half-Heusler LiCdP (F4̄3m, No. 216); RPA@r²SCAN; enthalpy of formation -0.54 eV/atom
tetragonal Sc₈Zr₂ZnIn (I4/mmm, No. 139); r²SCAN+SOC; enthalpy of formation -0.14 eV/atom
rhombohedral NaLiTlSb (R3m, No. 160); SCAN (remark: doubtful: it includes the strain energy of another functional's geometry); enthalpy of formation -0.35 eV/atom
monoclinic MgThBr₆ (C2/m, No. 12); rVV10; enthalpy of formation -1.90 eV/atom
Ga2Al2Te5Se (Cm); rVV10; enthalpy of formation -0.36 eV/atom
rhombohedral Ti₂InB₆ (R3̄m, No. 166); DFT-HSE06; enthalpy of formation -0.41 eV/atom
tetragonal Sc₂NiTl (P4/mmm, No. 123); MACE-MPA-0 (machine-learned potential); enthalpy of formation -0.38 eV/atom
MgTaSb (P4/nmm); rSCAN; enthalpy of formation -0.21 eV/atom
Y6Zn2AlIn3 (I4mm); DFT-r2SCAN; enthalpy of formation -0.53 eV/atom
monoclinic InSi₃C₃N (Pm, No. 6); DFT (LDA) (remark: doubtful: it includes the strain energy of another functional's geometry); enthalpy of formation -0.23 eV/atom
tetragonal MgCuZn₂Se₄ (I4̄2m, No. 121); DFT-PBEsol; enthalpy of formation -0.60 eV/atom
monoclinic PdGeS₄ (C2/m, No. 12); r²SCAN+D3(BJ); enthalpy of formation -0.40 eV/atom